| Formula | Symmetry | Method | Computed smallest direct gap [eV] | experimental value |
|---|---|---|---|---|
| Cd2Zn3O5 | Imm2 | HSE | 1.611 | Cd0.4Zn0.6O (alloy, wurtzite, P63mc): optical gap = 2.95 eV (direct, electrodeposited polycrystalline film, optical transmission) |